Calculations on a sodium atom occupying a hafnium lattice site (Na(Hf)) in baddeleyite-type hafnium dioxide (charge -3, atom: Hf with 7 O at 1.97 to 2.32 Å, 3.2 Å from the defect) with PBEsol ΔSCF on r2SCAN geometries (remark: such values missed their lab check, which had only other elements; the frozen core may make Hf's shifts 10 to 20% too large) yield a core-level Hf 4f binding-energy shift (relative to the perfect crystal) of -0.87 eV.
With r2SCAN ΔSCF, we obtain for a Hf atom (bonded to 6 O at 2.06 to 2.19 Å; 2.6 Å from the defect's centre; 2.9 Å into the monoclinic HfO2(010) from the electrode's outer plane) at interstitial H (2.2 Å into the monoclinic HfO2(010) from the electrode's outer plane) in a stack of MIM structure with a monoclinic HfO2(010) dielectric, TiN(001) electrodes and 3.7 × 10¹⁴ cm⁻² of excess O (remark: atoms' shifts narrowly missed their lab check; one small model of the interface; the shift's zero is unsure by a few tenths of an eV; the frozen core made Hf's shifts 21% too large in test molecules) a core-level Hf 4f binding-energy shift (relative to the mean line 3 to 5.5 Å from the metal in the monoclinic HfO2(010) without the defect) of 0.22 eV.
With r2SCAN ΔSCF on HSE06 geometries, we obtain for a Hf atom (bonded to 6 O at 2.07 to 2.33 Å; 2.0 Å from the defect's centre; 1.4 Å into the monoclinic HfO2 from the interface) at an O vacancy (charge 0; 1.5 Å into the monoclinic HfO2 from the interface) in a stack of monoclinic HfO2(001)/amorphous SiO2 stack (remark: atoms' shifts narrowly missed their lab check; one small model of the interface; the frozen core made Hf's shifts 21% too large in test molecules) a core-level Hf 4f binding-energy shift (relative to the mean line inside the monoclinic HfO2 without the defect) of 0.21 eV.
With HSE06 ΔSCF on r2SCAN geometries, we obtain for a pair made of an oxygen-site vacancy and an oxygen-site vacancy (V(O)–V(O)) in ordered Hf0.5Zr0.5O2 (space group Pc, no. 7) (polar orthorhombic phase, Hf and Zr in alternate (001) planes, charge 0, on the O site with 2 Hf at 2.12 to 2.24 Å and 2 Zr at 2.15 to 2.26 Å, atom: Hf with 5 O at 2.07 to 2.18 Å, 2.1 Å from the defect) (remark: such values missed their lab check, which had only other elements; the frozen core may make Hf's shifts 10 to 20% too large) a core-level Hf 4f binding-energy shift (relative to the perfect crystal) of -0.94 eV.
With HSE06 ΔSCF, we obtain for a Hf atom (bonded to 5 O at 1.91 to 2.13 Å; 2.5 Å from the defect's centre; 0.5 Å into the amorphous HfO2 from the interface) at an O vacancy (charge +2; 1.9 Å into the amorphous Al2O3 from the interface) in a stack of a-HfO2-coated a-Al2O3 (remark: atoms' shifts narrowly missed their lab check; one small model of the interface; includes a wider rearrangement of the stack; the frozen core made Hf's shifts 21% too large in test molecules) a core-level Hf 4f binding-energy shift (relative to the mean line inside the amorphous HfO2 without the defect) of 0.54 eV.
With HSE06 ΔSCF, we obtain for a Hf atom (bonded to 6 O at 1.95 to 2.48 Å; 0.8 Å into the amorphous SiO2 from the SiO2/Hf0.5Zr0.5O2 interface nearest the channel's lower face) in a stack of Hf0.5Zr0.5O2 on Si(001) with an interfacial SiO2 layer (remark: atoms' shifts narrowly missed their lab check; one small model of the interface; a final state kept from drawing electrons into an empty level; the frozen core made Hf's shifts 21% too large in test molecules; includes this model's interface dipole) a core-level Hf 4f binding-energy shift (relative to the mean line inside the amorphous Hf0.5Zr0.5O2) of 0.59 eV.